[11̄00] symmetric tilt grain boundary with (112̄6) boundary plane in hcp Hf; DFT (r2SCAN) (remark: not checked against measurements); work of separation of the perfect crystal along the grain boundary planes 4.36 J/m²